Simulation summary

Calculations on the Mo-Rh-Al compound MoRhAl (I4mm, No. 107) with PET-OMat-S (machine-learned potential) yield a bulk modulus B of 204 GPa.